Simulation summary

[rev-vdW-DF2] PH3 adsorbed on Ir(111) (remark: this method missed its lab check on binding energies; some starts fell apart, so it may be short-lived): Gibbs adsorption energy within the harmonic approximation at 200 °C and 10 Pa = -0.73 eV, Gibbs adsorption energy within the harmonic approximation at 300 °C and 10 Pa = -0.51 eV, Gibbs adsorption energy within the harmonic approximation at 400 °C and 10 Pa = -0.28 eV
[RPBE//rev-vdW-DF2] adsorbed MoO3 on Mo(321) (remark: the same calculation in rev-vdW-DF2 missed its lab check on binding energies): Gibbs adsorption energy within the harmonic approximation at 200 °C and 10 Pa = -4.47 eV, Gibbs adsorption energy within the harmonic approximation at 300 °C and 10 Pa = -4.19 eV, Gibbs adsorption energy within the harmonic approximation at 400 °C and 10 Pa = -3.91 eV